Calculated properties

r2SCAN predicts that FeRu5Al6 (Immm) has a shear elastic modulus of 119 GPa, a Young's modulus of 298 GPa, a Poisson coefficient of 0.25, a mass density of 7.52 g cm⁻³, a B of 201 GPa and an AU of 0.12.
r2SCAN+rVV10 predicts that PtPd2Se6 (C2/m) has a shear elastic modulus of 17.3 GPa, a Young's modulus of 44.9 GPa, a Poisson coefficient of 0.30, a mass density of 7.29 g cm⁻³, a B of 25.8 GPa and an AU of 6.3.
r2SCAN predicts that BiRh3Mg2 (P-3m1) has a shear elastic modulus of 61.2 GPa, a Young's modulus of 160 GPa, a Poisson coefficient of 0.31, a mass density of 9.80 g cm⁻³, a B of 140 GPa and an AU of 0.42.
r2SCAN predicts that AlAu14Ag (P4/mmm) has a shear elastic modulus of 16.5 GPa, a Young's modulus of 47.8 GPa, a Poisson coefficient of 0.45, a mass density of 17.3 g cm⁻³, a B of 151 GPa and an AU of 1.4.
r2SCAN predicts that Zn4Zr3Hf (P4/mmm) has a shear elastic modulus of 53.5 GPa, a Young's modulus of 139 GPa, a Poisson coefficient of 0.30, a mass density of 8.16 g cm⁻³, a B of 118 GPa and an AU of 1.4.
r2SCAN gives In5Mg4Sc (P4/mmm) a shear elastic modulus of 19.8 GPa, a Young's modulus of 52.6 GPa, a Poisson coefficient of 0.33, a mass density of 5.27 g cm⁻³, a B of 51.9 GPa and an AU of 0.28.
r2SCAN gives CdCu2GeSe2S2 (C2) a shear elastic modulus of 27.2 GPa, a Young's modulus of 72.4 GPa, a Poisson coefficient of 0.33, a mass density of 5.19 g cm⁻³, a B of 70.1 GPa and an AU of 0.90.
r2SCAN predicts that FeNbHfSi2 (C2/m) has a shear elastic modulus of 107 GPa, a Young's modulus of 266 GPa, a Poisson coefficient of 0.24, a mass density of 8.52 g cm⁻³, a B of 172 GPa and an AU of 0.36.
r2SCAN gives Au4YLa (C2/m) a shear elastic modulus of 20.3 GPa, a Young's modulus of 55.5 GPa, a Poisson coefficient of 0.37, a mass density of 12.4 g cm⁻³, a B of 50.2 GPa and an AU of 8.8.
r2SCAN gives Mn2CoPt (P4/mmm) a shear elastic modulus of 93.9 GPa, a Young's modulus of 241 GPa, a Poisson coefficient of 0.28, a mass density of 11.4 g cm⁻³, a B of 186 GPa and an AU of 0.54.
r2SCAN gives Pd2Lu5Sb (I4/mcm) a shear elastic modulus of 29.9 GPa, a Young's modulus of 79.7 GPa, a Poisson coefficient of 0.33, a mass density of 10.6 g cm⁻³, a B of 78.3 GPa and an AU of 1.2.
r2SCAN predicts that VBiBa2O6 (Cmc2_1) has a shear elastic modulus of 16.8 GPa, a Young's modulus of 44.7 GPa, a Poisson coefficient of 0.33, a mass density of 5.56 g cm⁻³, a B of 38.0 GPa and an AU of 2.2.
r2SCAN+rVV10 predicts that C6H14O9 (C2/c) has a shear elastic modulus of 9.1 GPa, a Young's modulus of 23.7 GPa, a Poisson coefficient of 0.30, a mass density of 1.69 g cm⁻³, a B of 17.1 GPa and an AU of 2.7.
r2SCAN+rVV10 predicts that BiLaS3 (P2_1/m) has a shear elastic modulus of 26.7 GPa, a Young's modulus of 70.4 GPa, a Poisson coefficient of 0.32, a mass density of 5.68 g cm⁻³, a B of 63.5 GPa and an AU of 1.0.
r2SCAN predicts that SrCaAgGa (Amm2) has a shear elastic modulus of 9.6 GPa, a Young's modulus of 26.1 GPa, a Poisson coefficient of 0.36, a mass density of 4.35 g cm⁻³, a B of 29.9 GPa and an AU of 2.8.
Experiment gives RuP2 (Pnnm) a density of 6.256 g/cm³ (loellingite, 298 K). r2SCAN gives marcasite-type RuP2 (Pnnm) a shear elastic modulus of 153 GPa, a Young's modulus of 365 GPa, a Poisson coefficient of 0.20, a mass density of 6.19 g cm⁻³, a B of 197 GPa and an AU of 0.46.